First-principles data

According to r²SCAN, sigma-5 (310)[001] symmetric tilt grain boundary in fcc Al with Cu impurity (one solute atom per 1.01 nm²) (remark: this method missed its lab check) has an E_seg,min (from a bulk Al substitutional site, negative if bound) of -0.45 eV.